Mg3Te2Se (Cc), interstitial K by r²SCAN+rVV10, against HSE06's band edges → defect's donor level, below the conduction-band bottom 0.34 eV, defect's deepest level, from the nearer band edge 0.34 eV
triclinic Bi14MoO24 (No. 1), interstitial carbon by r²SCAN, against HSE06's band edges → defect's donor level, below the conduction-band bottom 1.05 eV, defect's deepest level, from the nearer band edge 1.31 eV
Al4C2SeS (I-4), Ni on Al's site by r²SCAN, against HSE06's band edges → defect's donor level, below the conduction-band bottom 1.63 eV, defect's acceptor level, above the valence-band top 1.58 eV, defect's deepest level, from the nearer band edge 0.71 eV
InAlN2 (Pmc21), interstitial Be by a hydrogen-like model (on r²SCAN's band mass) (remark: a hydrogen-like estimate) → defect's donor level, below the conduction-band bottom 0.03 eV, defect's deepest level, from the nearer band edge 0.11 eV
Sc2O3 (R-3c), interstitial Cu by r²SCAN, against HSE06's band edges → defect's donor level, below the conduction-band bottom 0.75 eV, defect's deepest level, from the nearer band edge 2.43 eV
BiSb3Te6 (R-3m), interstitial I by r²SCAN+rVV10, against HSE06's band edges → defect's donor level, below the conduction-band bottom 0.30 eV, defect's acceptor level, above the valence-band top 0.22 eV, defect's deepest level, from the nearer band edge 0.22 eV
rhombohedral Ag3NSeO3 (No. 161), substitutional palladium on the silver site by r²SCAN, against HSE06's band edges → defect's donor level, below the conduction-band bottom 1.11 eV, defect's deepest level, from the nearer band edge 0.74 eV, dopant acceptor level above the valence-band top 1.75 eV
monoclinic Sm2MgPdO6 (No. 14), substitutional nitrogen on the oxygen site by r²SCAN, against HSE06's band edges (remark: 4f levels left out) → defect's donor level, below the conduction-band bottom 2.15 eV, defect's acceptor level, above the valence-band top 2.11 eV, defect's deepest level, from the nearer band edge 1.31 eV
CdGaSbTe (R3m), interstitial Zn by r²SCAN+rVV10, against HSE06's band edges → defect's donor level, below the conduction-band bottom 0.09 eV, defect's deepest level, from the nearer band edge 0.09 eV
beta-InSe (P63/mmc), Ti on Se's site by r²SCAN+rVV10, against HSE06's band edges → defect's donor level, below the conduction-band bottom 0.16 eV, defect's acceptor level, above the valence-band top 1.07 eV, defect's deepest level, from the nearer band edge 0.25 eV, peak of the defect's emission 0.01 eV, defect's classical barrier to capture 0.00 eV
ZrO2 (Pca21), interstitial Ga by r²SCAN, against HSE06's band edges → defect's donor level, below the conduction-band bottom 1.13 eV, defect's acceptor level, above the valence-band top 4.37 eV, defect's deepest level, from the nearer band edge 1.80 eV
monoclinic ordered CuAlSe1.5S0.5 (No. 5), substitutional vanadium on the aluminum site by r²SCAN, against HSE06's band edges → defect's donor level, below the conduction-band bottom 1.98 eV, defect's acceptor level, above the valence-band top 1.91 eV, defect's deepest level, from the nearer band edge 0.55 eV, peak of the defect's emission 1.60 eV, defect's classical barrier to capture 2.07 eV